Compound; System; Functional; Remark; Result
conversion of adsorbed 1,3-cyclohexadiene into cyclo[CH2CHCHCHCHCH]* and H* on Mo(110) precovered with 3.6 PF3/nm²; 1.12 nm² cell, chd: 1,3-cyclohexadiene; optB88-vdW//rev-vdW-DF2; the same calculation in rev-vdW-DF2 missed its lab check on clean surfaces' barriers; "intrinsic activation energy of the surface step, from the adsorbed reactant 0.23 eV; coverage-induced shift of the transition-state energy from its clean-surface value, both relative to the gas phase -0.17 eV"
In at an Ti site in a-TiB2; averaged over sites; PBEsol on r2SCAN geometries; "not checked against measurements; a learned potential made the glass"; E_sub with μ_In and μ_Ti set to the bulk elements 3.82 eV